Task: estimate the HSE06-D3(BJ)//r2SCAN+rVV10 result for the reaction Si-H* + Si3H8 → Si-SiH(SiH3)2* + H2 on Si(100)-(2×1) with two H per dimer, one on each dimer atom (1.18 nm² cell) (remark: not checked against measurements).
Answer: ΔE, separated reactants → adsorbed products -0.80 eV, energy of the separated products relative to the separated reactants -0.71 eV and byproduct desorption energy, E_des 0.09 eV

Q: What does transition-state theory on rev-vdW-DF2//r2SCAN+rVV10 (no better than guessing on published processes) give for the initial uptake of HfCl4 after the inhibitor (dimethylamino)dimethyl(octyl)silane (100 Pa; a full layer wherever it stays) on clean W(110) vs. a-Si₃N₄ bearing 4.3 NH₂/nm² and 4.3 NH/nm² (precursor at 10 Pa) (remark: this method missed its lab check on sticking probabilities; first steps on ideal surfaces, not a film's selectivity; one patch of a glass that a learned potential made; the limits are for a further step that takes 1 s or no time; the slab has a lower form; this approach missed its lab check on selectivity; uptake on Si3N4 may be too high; uptake on W(110) is rough)?
A: The lower limit of the common logarithm of the W(110)-to-Si₃N₄ uptake-rate ratio at 350 °C is -8.2 and the orders of magnitude by which uptake on W(110) is faster than on Si₃N₄ at 350 °C, upper limit is -6.4.